Simulation summary

Be on the Si site in α-N4Si3 (P31c) was studied in r2SCAN, against HSE06's band edges, where its defect's acceptor level, above the valence-band top equals 0.98 eV, its defect's deepest level, from the nearer band edge equals 1.85 eV, its peak of the defect's emission equals 3.63 eV and its defect's classical barrier to capture equals 5.06 eV.
Within HSE06, FeTe2V (P-3m1) is found to have a largest atomic moment of 3.55 μB, a magnetisation of 0.00 T and a lead of parallel spins over the best other order of -55 meV per magnetic atom.